Formula; Symmetry; Case; Method; Remark; Result
single Ru impurity atom in amorphous BN with sp² bonding; -; mean over cells' lowest sites; PBEsol on r2SCAN geometries; "not checked against measurements; the glass is a bond-switching model; inside a band"; (+2/+1) level relative to the valence band maximum -0.18 eV
Pt vacancy (V_Pt) in an unsupported 1T-PtSe2 monolayer; -; -; dielectric-dependent range-separated hybrid r2SCAN; "depends on the cell's size; such values missed their lab check"; "(+1/0) level relative to the valence band maximum 0.65 eV; (+1/0) level's depth below the conduction band minimum 1.82 eV; CTL (+1/0) w.r.t. vacuum -5.79 eV"
hafnia; Pca2_1, #29; K_Hf; hybrid DFT (HSE06); "a charge may not be stable; the host's gap may be too narrow"; "(-1/-3) level relative to the valence band maximum 1.66 eV; (-1/-3) level's depth below the conduction band minimum 4.41 eV"
4H-silicon carbide; -; C_Si-O_C complex, in its lowest form at each charge; DFT (r2SCAN); not checked against measurements; "(+1/0) level relative to the valence band maximum 2.09 eV; pressure coefficient of the (+1/0) charge transition level with respect to the valence band edge 1 meV/GPa; linear pressure coefficient of E_CBM − ε(+1/0) 1 meV/GPa"